Within r2SCAN meta-GGA, MgHfSb in No. 129 is found to have an imaginary part of the interband dielectric function at 3 eV of 21 and an imaginary part of the interband dielectric function at 5 eV of 12.

CaCu$_{2}$ZnGa in No. 44 was studied in r2SCAN meta-GGA, where its imaginary part of the interband dielectric function at 3 eV equals 5.9 and its imaginary part of the interband dielectric function at 5 eV equals 5.3.

Sc$_{2}$NiAg in No. 123 was studied in r2SCAN meta-GGA, where its imaginary part of the interband dielectric function at 3 eV equals 10 and its imaginary part of the interband dielectric function at 5 eV equals 5.7.

Sc$_{2}$CuZn in No. 225 was studied in r2SCAN meta-GGA, where its imaginary part of the interband dielectric function at 0.5 eV equals 25, its imaginary part of the interband dielectric function at 0.75 eV equals 9.3, its imaginary part of the interband dielectric function at 1 eV equals 5.8, its imaginary part of the interband dielectric function at 1.25 eV equals 11, its imaginary part of the interband dielectric function at 1.5 eV equals 11 and its imaginary part of the interband dielectric function at 2 eV equals 10.

ScPtGa$_{4}$ in No. 63 was studied in r2SCAN meta-GGA, where its imaginary part of the interband dielectric function at 3 eV equals 19 and its imaginary part of the interband dielectric function at 5 eV equals 7.5.

ScRu$_{2}$Al$_{2}$ in No. 127 was studied in r2SCAN meta-GGA, where its imaginary part of the interband dielectric function at 0.5 eV equals 59, its imaginary part of the interband dielectric function at 0.75 eV equals 31, its imaginary part of the interband dielectric function at 1 eV equals 38, its imaginary part of the interband dielectric function at 1.25 eV equals 25, its imaginary part of the interband dielectric function at 1.5 eV equals 21 and its imaginary part of the interband dielectric function at 2 eV equals 17.

Within r2SCAN meta-GGA, Sc$_{2}$Fe$_{3}$Cu in No. 194 is found to have an imaginary part of the interband dielectric function at 3 eV of 14 and an imaginary part of the interband dielectric function at 5 eV of 7.7.

Within r2SCAN meta-GGA, Hf$_{3}$RuZn$_{2}$ in No. 123 is found to have an imaginary part of the interband dielectric function at 0.5 eV of 44, an imaginary part of the interband dielectric function at 0.75 eV of 33, an imaginary part of the interband dielectric function at 1 eV of 27, an imaginary part of the interband dielectric function at 1.25 eV of 26, an imaginary part of the interband dielectric function at 1.5 eV of 31 and an imaginary part of the interband dielectric function at 2 eV of 30.

Within r2SCAN+rVV10, NiPSe$_{4}$ in No. 12 is found to have an imaginary part of the interband dielectric function at 3 eV of 14 and an imaginary part of the interband dielectric function at 5 eV of 9.4.

Within r2SCAN meta-GGA, Sc$_{2}$Zn$_{6}$Ge$_{3}$ in No. 189 is found to have an imaginary part of the interband dielectric function at 3 eV of 25 and an imaginary part of the interband dielectric function at 5 eV of 10.

LaMgAuSi$_{2}$ in No. 119 was studied in r2SCAN meta-GGA, where its imaginary part of the interband dielectric function at 0.5 eV equals 23, its imaginary part of the interband dielectric function at 0.75 eV equals 16, its imaginary part of the interband dielectric function at 1 eV equals 23, its imaginary part of the interband dielectric function at 1.25 eV equals 16, its imaginary part of the interband dielectric function at 1.5 eV equals 19 and its imaginary part of the interband dielectric function at 2 eV equals 17.

LiSmSn in No. 186 was studied in r2SCAN meta-GGA, where its imaginary part of the interband dielectric function at 3 eV equals 9.0 and its imaginary part of the interband dielectric function at 5 eV equals 10.